Crystal & Symmetry & Functional & Remark & Result \\
\hline
TiHfN$_{2}$O & I4mm & PBEsol & - & C$_{33}$ 267.8 GPa; C$_{44}$ 21.46 GPa; Hill-averaged Poisson ratio 0.383; longitudinal acoustic velocity (polycrystalline average) 6.238 km s⁻¹; transverse elastic wave velocity in the polycrystal 2.720 km s⁻¹; θ$_{D}$^el 366.2 K \\
1T-zirconium disulphide & - & LDA & - & C$_{33}$ 55.08 GPa; C$_{44}$ 14.83 GPa; Hill-averaged Poisson ratio 0.218 \\
ordered In$_{0.5}$Al$_{0.5}$S & R$\bar{3}$m & PBEsol & - & C$_{33}$ 121.6 GPa; C$_{44}$ 15.28 GPa; Hill-averaged Poisson ratio 0.320; longitudinal acoustic velocity (polycrystalline average) 4.770 km s⁻¹; transverse elastic wave velocity in the polycrystal 2.454 km s⁻¹; θ$_{D}$^el 302.3 K \\
MoIn$_{2}$O$_{6}$ & I$\bar{4}$2m & PBEsol & - & C$_{33}$ 235.2 GPa; C$_{44}$ 42.76 GPa; Hill-averaged Poisson ratio 0.355; longitudinal acoustic velocity (polycrystalline average) 5.866 km s⁻¹; transverse elastic wave velocity in the polycrystal 2.778 km s⁻¹; θ$_{D}$^el 397.1 K \\
Rb$_{3}$ClBr$_{2}$ & P$\bar{3}$m1 & LDA & - & C$_{33}$ 24.96 GPa; C$_{44}$ 15.96 GPa; Hill-averaged Poisson ratio 0.307; longitudinal acoustic velocity (polycrystalline average) 2.972 km s⁻¹; transverse elastic wave velocity in the polycrystal 1.569 km s⁻¹; θ$_{D}$^el 158.8 K \\
Ag$_{6}$TaSb & P4/mmm & HSE06 & doubtful: it relaxed to a cell whose proportions differ from the given one's by over 8% & C$_{33}$ 101.3 GPa; C$_{44}$ 44.31 GPa; Hill-averaged Poisson ratio 0.417; longitudinal acoustic velocity (polycrystalline average) 3.415 km s⁻¹; transverse elastic wave velocity in the polycrystal 1.291 km s⁻¹; θ$_{D}$^el 165.0 K \\
Ag$_{3}$Co$_{2}$Sc$_{3}$ & P$\bar{6}$2m & PBEsol & - & C$_{33}$ 118.7 GPa; C$_{44}$ 41.90 GPa; Hill-averaged Poisson ratio 0.341; longitudinal acoustic velocity (polycrystalline average) 4.698 km s⁻¹; transverse elastic wave velocity in the polycrystal 2.310 km s⁻¹; θ$_{D}$^el 303.0 K \\
ZrAgGa & P-62m & PBEsol & - & C$_{33}$ 164.2 GPa; C$_{44}$ 68.17 GPa; Hill-averaged Poisson ratio 0.328; longitudinal acoustic velocity (polycrystalline average) 4.804 km s⁻¹; transverse elastic wave velocity in the polycrystal 2.429 km s⁻¹; θ$_{D}$^el 308.9 K \\
ordered Al$_{0.6}$Ga$_{0.4}$N & I$\bar{4}$m2 & PBEsol & - & C$_{33}$ 276.0 GPa; C$_{44}$ 167.6 GPa; Hill-averaged Poisson ratio 0.258; Vickers hardness H$_{V}$ from an empirical formula 17.14 GPa; longitudinal acoustic velocity (polycrystalline average) 8.840 km s⁻¹; transverse elastic wave velocity in the polycrystal 5.049 km s⁻¹ \\
3R-CuScO$_{2}$ & - & vdW-DF-cx & - & C$_{33}$ 391.6 GPa; C$_{44}$ 18.01 GPa; Hill-averaged Poisson ratio 0.357; longitudinal acoustic velocity (polycrystalline average) 6.696 km s⁻¹; transverse elastic wave velocity in the polycrystal 3.155 km s⁻¹; θ$_{D}$^el 453.0 K \\
ordered CaS$_{0.25}$Se$_{0.75}$ & R$\bar{3}$m & PBEsol & - & C$_{33}$ 92.28 GPa; C$_{44}$ 43.88 GPa; Hill-averaged Poisson ratio 0.227; longitudinal acoustic velocity (polycrystalline average) 5.320 km s⁻¹; transverse elastic wave velocity in the polycrystal 3.163 km s⁻¹; θ$_{D}$^el 358.5 K \\
2H-InAgO2 & P63/mmc & HSE06 & - & C$_{33}$ 317.2 GPa; C$_{44}$ 11.63 GPa; Hill-averaged Poisson ratio 0.372 \\
Ni$_{3}$V$_{4}$ & P6/mmm & r2SCAN & - & C$_{33}$ 409.5 GPa; C$_{44}$ 110.6 GPa; Hill-averaged Poisson ratio 0.249; longitudinal acoustic velocity (polycrystalline average) 7.315 km s⁻¹; transverse elastic wave velocity in the polycrystal 4.227 km s⁻¹; θ$_{D}$^el 611.8 K \\
NiRu$_{2}$GeSi$_{2}$ & P4/mmm & PBEsol & - & C$_{33}$ 398.3 GPa; C$_{44}$ 77.92 GPa; Hill-averaged Poisson ratio 0.340; longitudinal acoustic velocity (polycrystalline average) 6.301 km s⁻¹; transverse elastic wave velocity in the polycrystal 3.106 km s⁻¹; θ$_{D}$^el 449.7 K \\
Zn$_{4}$Ir$_{3}$ & R$\bar{3}$m & PBEsol & - & C$_{33}$ 264.9 GPa; C$_{44}$ 31.10 GPa; Hill-averaged Poisson ratio 0.381; longitudinal acoustic velocity (polycrystalline average) 4.267 km s⁻¹; transverse elastic wave velocity in the polycrystal 1.873 km s⁻¹; θ$_{D}$^el 257.4 K \\
MnSrSO$_{6}$ & P312 & HSE06 & - & C$_{33}$ 173.9 GPa; C$_{44}$ 49.14 GPa; maximum atom-resolved spin moment 2.709 Bohr magnetons; Hill-averaged Poisson ratio 0.282; longitudinal acoustic velocity (polycrystalline average) 7.199 km s⁻¹; transverse elastic wave velocity in the polycrystal 3.965 km s⁻¹ \\